## amorphous In-Ga-Zn-O (In:Ga:Zn = 1:3:2), O atom (neighbours Ga at 1.84 Å (which has 4 O), Ga at 1.86 Å (4 O), In at 2.16 Å (6 O)), no defects, quench #4, broadening = 1 eV, energy calibrated to expt. ZnO peak
r2SCAN with a full core hole results
remark: not checked against measurements; a learned potential made the glass
peak cross-section of the O K-edge absorption (1st of 4 peaks): 1.10 Mb
peak cross-section of the O K-edge absorption (2nd of 4 peaks): 1.12 Mb
peak cross-section of the O K-edge absorption (3rd of 4 peaks): 0.55 Mb
peak cross-section of the O K-edge absorption (4th of 4 peaks): 0.46 Mb

## H–K pair (neutral atoms, isolated), lowest potential curve found, separated-atom asymptote set to zero
scalar-relativistic PBE0 results
remark: not checked against measurements
interaction energy (1.2 Å apart): 3.860 eV
interaction energy (1.3 Å apart): 2.345 eV
interaction energy (1.4 Å apart): 1.181 eV
interaction energy (1.5 Å apart): 0.294 eV
interaction energy (1.6 Å apart): -0.373 eV
interaction energy (1.8 Å apart): -1.211 eV